Simulation summary

| formula | symmetry | method | VB1–VB2 splitting [eV] |
|---|---|---|---|
| RbTlCdBr6 | P312, #149 | r²SCAN+rVV10 | 0.00 |
| BiCuCr2O8 | I-4m2, #119 | r²SCAN+U | 0.08 |
| C6H8N6O4 | P-1, #2 | r²SCAN+rVV10 | 0.00 |
| CsGaO2 | Pbca, #61 | r²SCAN | 0.00 |
| BaAg2Se2 | P-3m1 | r²SCAN+rVV10 | 0.00 |
| Rb2GeBr5Cl | I4mm | r²SCAN+rVV10 | 0.04 |
| YAuS2 | P63/mmc, #194 | r²SCAN+rVV10 | 0.00 |
| RbVCl6 | C2/m, #12 | r²SCAN+rVV10 | 0.01 |
| K3Bi5Cu2S10 | Pnnm | r²SCAN+rVV10 | 0.00 |
| LiPaSnS4 | Imma, #74 | r²SCAN+rVV10 | 0.06 |
| erbium oxyhydroxide | P21/m, #11 | r²SCAN | 0.38 |
| SrAg2GeSe2S2 | C2 | r²SCAN | 1.63 |
| KRhGeO4 | Imma, #74 | r²SCAN | 0.02 |
| CsNiCuH6 | P312, #149 | r²SCAN | 0.00 |
| CdC4O4·2H2O | P21/c, #14 | r²SCAN+rVV10 | 0.00 |
| C25H30Cl2FeN6O8 | P1, #1 | r²SCAN+rVV10 | 0.02 |
| Rb4La3YS8 | R-3m, #166 | r²SCAN+rVV10 | 0.00 |
| C5H6FN3O3 | P21/m, #11 | r²SCAN+rVV10 | 0.17 |
| Rb3TaTe4 | I-43m, #217 | r²SCAN+rVV10 | 0.00 |
| KNa2In3Cl6 | C2/m, #12 | r²SCAN+rVV10 | 0.03 |
| Sr7Sn(BO3)6 | R-3, #148 | r²SCAN | 0.00 |
| LiCdGaF6 | P-31c, #163 | r²SCAN | 0.00 |
| NaAgP2O6 | C2/c, #15 | r²SCAN | 0.06 |
| Sr8AuAs5 | I-4, #82 | r²SCAN+rVV10 | 0.00 |